First-principles data

Compound	System	Functional	Remark	Domain wall energy [mJ/m²]	Average domain wall migration barrier per unit area for a one-step advance of a flat wall [mJ/m²]
the 180° domain wall on (11-20) in wurtzite Al0.167Sc0.417Ga0.417N	the armchair inversion boundary, one random arrangement of 240 sites	r²SCAN+rVV10	not checked against measurements	219	147